Simulation summary

LDA predicts that α-In2Se3-type Ga2Se2Te QL, atomic order Se-Ga-Se-Ga-Te (bottom first) (relaxed from a polar start, fourfold metal below and sixfold above) (remark: not checked against measurements; rough, as the gap is nearly or fully closed) has a separation of the two outermost atomic planes of 6.38 Å, a zX,mid − (zM1 + zM2)/2 of 0.405 Å, a vertical electric polarisation P_2D (upwards taken as positive) of -6.15 pC/m and an electrostatic potential jump across the slab, top minus bottom vacuum of -0.694 V.
r2SCAN+rVV10 gives an NbOI2-type monolayer of NbOClI (Cl above, I below) (relaxed from a polar start) (remark: not checked against measurements) a separation of the two outermost atomic planes of 4.24 Å, a 2D in-plane polarization Pin of 123 pC/m, an electrostatic potential jump across the slab, top minus bottom vacuum of -1.042 V and an effective charge from the dipole moment per metal atom divided by its polar displacement of 9.8 e.